{"formula": "TaRe2C2", "sg": "P6_3/mmc, hexagonal", "xc": "r2SCAN meta-GGA", "enthalpy of formation [eV per atom]": -0.18}
{"formula": "Ir5Cu3Ga12", "sg": "P3m1, trigonal", "case": "nonmagnetic calculation", "xc": "r2SCAN meta-GGA", "enthalpy of formation [eV per atom]": -0.37}
{"formula": "Li2HgGeO4", "sg": "Pmn2_1, orthorhombic", "xc": "r2SCAN meta-GGA", "enthalpy of formation [eV per atom]": -1.69}
{"formula": "PoTe15O48", "sg": "R-3, rhombohedral", "xc": "r²SCANh", "enthalpy of formation [eV per atom]": -0.88}
{"formula": "ScHf3N4", "sg": "Pm-3m, cubic", "xc": "DFT-LDA", "enthalpy of formation [eV per atom]": -2.21}
{"formula": "CuTa12Mo11O48", "sg": "Fmmm, orthorhombic", "xc": "r²SCAN+U", "enthalpy of formation [eV per atom]": -2.65}
{"formula": "Fe9Ge2As", "sg": "P6_3/mmc, hexagonal", "xc": "r2SCAN meta-GGA", "enthalpy of formation [eV per atom]": -0.03}
{"formula": "FeTi3TaO10", "sg": "Imma, orthorhombic", "xc": "r²SCAN+U", "enthalpy of formation [eV per atom]": -2.98}
{"formula": "wolframite-type ScTaO4", "sg": "P2/c", "xc": "r2SCAN meta-GGA", "enthalpy of formation [eV per atom]": -3.49}
{"formula": "Ca8In2O11", "sg": "P-1, triclinic", "xc": "r2SCAN meta-GGA", "enthalpy of formation [eV per atom]": -2.86}
{"formula": "ordered Mg0.5Zn0.5S", "sg": "P-4m2, tetragonal", "xc": "r2SCAN meta-GGA", "enthalpy of formation [eV per atom]": -1.30}
{"formula": "GeS", "sg": "P42/n", "expt.": "GeS (orthorhombic, Pnma): formation enthalpy = -0.358 eV/atom", "xc": "r²SCAN+rVV10", "enthalpy of formation [eV per atom]": -0.23}
{"formula": "GeMo31O47N", "sg": "P1", "xc": "r²SCAN+U", "enthalpy of formation [eV per atom]": -1.87}
{"formula": "pyrochlore Er2Ti2O7", "xc": "HSE06 hybrid DFT", "enthalpy of formation [eV per atom]": -3.52}
{"formula": "LuTh2GeSi4", "sg": "Amm2, orthorhombic", "xc": "HSE06 hybrid DFT", "enthalpy of formation [eV per atom]": -0.65}
{"formula": "CaGdTl2", "sg": "P4/mmm", "xc": "r2SCAN meta-GGA", "enthalpy of formation [eV per atom]": -0.49}
{"formula": "Be3ZnPo4", "sg": "P3m1, trigonal", "xc": "r²SCAN+rVV10", "enthalpy of formation [eV per atom]": -0.13}
{"formula": "Zn2InAsTe2", "sg": "Imm2, orthorhombic", "xc": "r²SCAN+rVV10", "enthalpy of formation [eV per atom]": -0.46}
{"formula": "NaIrBi", "sg": "I4/mmm", "xc": "r²SCAN+rVV10", "enthalpy of formation [eV per atom]": -0.03}
{"formula": "Ti3WSb2O12", "sg": "R-3c, rhombohedral", "xc": "HSE06 hybrid DFT", "enthalpy of formation [eV per atom]": -2.28}
{"formula": "BiGaO4", "sg": "P2/c, monoclinic", "case": "nonmagnetic calculation", "xc": "r2SCAN meta-GGA", "enthalpy of formation [eV per atom]": -1.36}
{"formula": "orthorhombic BeSiN2", "sg": "Pna21", "xc": "r²SCAN+rVV10", "enthalpy of formation [eV per atom]": -1.46}
{"formula": "CaLaHgAuO4", "sg": "P2/m", "xc": "r2SCAN meta-GGA", "enthalpy of formation [eV per atom]": -2.15}
{"formula": "Cs4AuI3", "sg": "Im-3m, cubic", "xc": "r²SCAN+rVV10", "enthalpy of formation [eV per atom]": -1.42}
{"formula": "Ca2N", "sg": "R-3m, rhombohedral", "xc": "r²SCAN+rVV10", "enthalpy of formation [eV per atom]": -0.93}
{"formula": "Hg2CdTe2S", "sg": "Cmc2_1, orthorhombic", "xc": "r²SCAN+rVV10", "enthalpy of formation [eV per atom]": -0.31}
{"formula": "CsAlTaSi2N5", "sg": "P3, trigonal", "xc": "r²SCAN+rVV10", "enthalpy of formation [eV per atom]": -1.24}
{"formula": "TiAg2Au", "sg": "P4/nmm, tetragonal", "xc": "r2SCAN meta-GGA", "enthalpy of formation [eV per atom]": -0.19}
{"formula": "TaO2(NO3)", "sg": "Immm, orthorhombic", "xc": "HSE06 hybrid DFT", "enthalpy of formation [eV per atom]": -1.43}
{"formula": "α-LaB3O6", "xc": "r2SCAN meta-GGA", "enthalpy of formation [eV per atom]": -2.98}
{"formula": "EuMg3(BF4)8", "sg": "P1, triclinic", "xc": "r²SCAN+rVV10", "enthalpy of formation [eV per atom]": -3.33}
{"formula": "Li3CuS2", "sg": "I-42d, tetragonal", "xc": "HSE06 hybrid DFT", "enthalpy of formation [eV per atom]": -1.17}